Calculated properties

* BaRu2Sb2 in I4/mmm, no. 139: GGA-PBEsol density of states within about 0.2 eV of the Fermi level 0.390 states/eV per atom
* Ca2Ni4AgP3 in P-4m2, no. 115: HSE (remark: doubtful) density of states within about 0.2 eV of the Fermi level 0.351 states/eV per atom